DFT results

Q: What does r2SCAN with HSE06 band edges give for the P_i defect in rhombohedral BTO (using elemental reference phases for the atomic chemical potentials) (remark: a lower state may be missing; not checked against measurements)?
A: The formation energy with Fermi level in mid gap is 1.16 eV and the most stable charge with Fermi level in mid gap is 3 e.

Q: What does DD-PBE0 on HSE06 geometries give for a pair made of the C vacancy and a vanadium dopant on a Si site in 4H-silicon carbide (4H polytype, charge 0, spin 1/2, on the hexagonal site of C and the hexagonal site of Si, about Cs symmetry, nucleus: V with 3 C at 2.05 Å, part of the defect and with the most spin) (remark: not checked against measurements)?
A: The quadrupole coupling eQVzz/h of ⁵¹V is 3.14 MHz.